crystal; symmetry; system; theory; remark; result
Ba2IrMnO6; Fm-3m; neutral Mn vacancy, 40-atom cell, from the pure elements; DFT-PBEsol; doubtful: the cells may be in different spin or electronic states, so their differences needn't come from the stated change; defect formation energy 4.01 eV
K2HfNbO6; Fm-3m, no. 225; substitutional Ba impurity at the K site, substituted fraction x = 1/8; DFT (LDA); -; mean density of states in a window of roughly ±0.4 eV centred on E_F 0.407 states/eV per atom